{"formula": "orthorhombic SnSrZr2O6", "sg": "Amm2", "xc": "HSE06@PBE", "calculated lowest direct band-gap energy E_dir [eV]": 4.413}
{"formula": "tetragonal Sr2NiTeO6", "sg": "I4/m", "xc": "DFT (r2SCAN)", "net magnetization [μB/atom]": 0.00}